First-principles data

Q: What does r²SCAN give for Pt2As (space group C2/m)?
A: The R(450 nm) is 54 %, the R(550 nm) is 55 %, the R(633 nm) is 59 % and the R(650 nm) is 59 %.